r2SCAN meta-GGA predicts that rhombohedral PtAgB (R-3m) has an average imaginary part of the interband relative permittivity (800–2500 nm) of 37.